Simulation summary

copper in No. 225, cleavage through a sheet of Ga on Cu sites in the (111) plane, 4.52 Ga atoms/nm² (1 per 4 primitive surface cells), charge-neutral supercell, cleaved between atomic layers 2.06 Å apart / r²SCAN+rVV10 on r²SCAN geometries (remark: not checked against measurements) / change in unrelaxed cleavage energy per Ga atom with respect to the pristine crystal: -0.53 eV / σ_max of the rigid traction–separation curve (estimated at the r²SCAN peak position): 21.9 GPa / relative change in maximum cleavage stress with respect to the pristine crystal, estimated at the separation where the r²SCAN traction peaks: -8.8 %